DFT results

Sc2MoAl5 in I4mm, on the lattice of Sc2MoGa5 | HSE | calculated bandgap energy: 0.0 eV
ZrRu2Si in Fm-3m | HSE | calculated bandgap energy: 0.9 eV
orthorhombic In3SbTe2 in Immm, at a pressure of 2 GPa | r2SCAN+SOC | mean atomic volume: 28 Å³/atom
cubic Al3BN4 in P-43m, at a pressure of 1.5 GPa | r²SCAN | a-axis lattice constant: 4.184 Å | density: 3.351 g/cm^3 | average nearest-neighbor distance ⟨dNN⟩: 1.735 Å | min. B–1NN distance: 1.655 Å | distance from boron to the furthest atom in its first coordination sphere: 1.655 Å | ΔV/V0: -0.619 %
monoclinic Ag2Na3H5 in C2/m, at the lattice parameters of K2Na3H5 | GGA-PBEsol (remark: without LO-TO splitting) | highest optical phonon frequency at Γ: 1276 cm^-1
monoclinic Ba5SrTe2Se4 in C2/m | GGA-PBEsol | calculated bandgap energy: 1.5 eV
rhombohedral CsRbSn2O3 in R-3m | WC | CBM effective mass: 0.30 m0
monoclinic Ru5Ge in P2/m, uniaxial [010] strain of +1% | r²SCAN | min. optical phonon freq. at Γ (imag. as negative): 49.05 cm^-1
orthorhombic AgCu3Al2 in Cmmm | EAM (force field) (remark: doubtful: it relaxed to a cell whose proportions differ from the given one's by over 8%; without LO-TO splitting) | highest optical phonon frequency at Γ: 280 cm^-1
rhombohedral NaScSeTe in R3m | GGA-PBEsol (remark: doubtful) | mean electronic dielectric constant ε∞: 9.128 | long-wavelength refractive index n∞ averaged over polarisation directions: 3.021
monoclinic ZrPt2S2Se4 in C2/m | r2SCAN+SOC (remark: doubtful: it includes the strain energy of another functional's geometry) | formation enthalpy: -0.8 eV atom⁻¹
alpha-Ti, (10-10)-plane biaxial strain: +1.2% | LDA (VWN) | DOS within ~0.2 eV of EF: 1.246 states/eV per atom | mean carrier speed at the Fermi energy: 2.528 10⁵ m/s